Crystal	System	Functional	Remark	Infrared band strength per cell for out-of-plane polarisation [km/mol]
hydroxylated m-HfO2(001) with 7.6 bridging OH/nm²	band of the bend of OH bonded to two Hf (the 3rd highest in wavenumber of 4 such; 4 modes per cell) at the reacting site after the step O-H* + HfCl4 → O-HfCl3* + HCl, cell covering 1.1 square nanometres	rev-vdW-DF2	not checked against measurements; the product may have lower forms	21